Computed values

At the HSE level, Mg-doped wurtzite Al$_{0.75}$Sc$_{0.25}$N with 6.25% cation substitution and compensating N vacancies on 2.08% of N sites (stress-free, Al$_{33}$Sc$_{12}$Mg$_{3}$N$_{47}$ SQS supercell, one configuration, monodomain) (remark: the same calculation in r2SCAN+rVV10 missed its lab check) shows a d$_{33}$ of 18.4 pm/V, a d$_{31}$ of -6.5 pm/V, a d$_{15}$ of -2.6 pm/V and a d$_{33,f}$ with in-plane substrate clamping, along c of 11.14 pm/V.
At the r²SCAN+rVV10 level, pseudomorphic Mo on Rh(100) shows an ε$_{∥}$ vs. own bcc (100) (+ tensile, − compressive) of -14.8 % and a pseudomorphic biaxial strain against an fcc (100) layer at unchanged atomic volume (positive if stretched) of -4.3 %.
According to r²SCAN-D4//ωB97X-D3(BJ), the gas-phase dissociative ionization e⁻ + PCl2(SMe) → PCl2⁺ + SMe + 2 e⁻ (remark: not checked against measurements) has a thermodynamic threshold (T = 0 K) of 11.23 eV.
At the ωB97M-V//ωB97X-D3(BJ) level, an intermediate minimum on the potential energy surface for the gas-phase ligand exchange TaBr$_{5}$ + Al(CH$_{3}$)$_{3}$ → Ta(CH$_{3}$)Br$_{4}$ + Al(CH$_{3}$)$_{2}$Br (2S+1 = 1, both reactant-side and product-side bonds present) (remark: not checked against measurements) shows an enthalpy change from the free reactants at 298 K of -76.5 kJ mol⁻¹.